Simulation summary

DFT-PBEsol run on BaO6SrZr2 (P4/mmm) finished: lattice parameter along the a axis = 5.887 Å, c-axis length = 4.161 Å, mass density = 5.797 g/cc, mean nearest-neighbour distance = 2.252 Å
DFT-r2SCAN run on Nb2CGe (P63/mmc), on the lattice of Nb2CIn (remark: without LO-TO splitting) finished: top zone-centre optical mode = 594 cm⁻¹
DFT-PBEsol run on fcc nickel finished: bulk modulus = 228 GPa [measured: bulk modulus = 177.3 GPa (293 K, unmagnetised, soft)]
DFT-PBE run on LaCoAl2 (Cmmm), +3% biaxial strain in the (001) plane finished: lattice parameter along the a axis = 4.397 Å, cell length b = 18.58 Å, c-axis length = 4.028 Å, mass density = 5.083 g/cc, mean nearest-neighbour distance = 2.668 Å, minimum first-shell distance around Al = 2.416 Å